Computed values

A 2D sheet of Bi$_{5}$SbTe$_{3}$Se$_{6}$ was studied in HSE06 (remark: doubtful: it includes the strain energy of another functional's geometry), where its energy of mixing from Bi5SbTe9 and Bi5SbSe9 as such sheets equals 19.71 meV/atom.
A 2D sheet of Bi$_{5}$SbTe$_{2}$Se$_{7}$ was studied in PBEsol, where its energy of mixing from Bi5SbTe9 and Bi5SbSe9 as such sheets equals 22.43 meV/atom.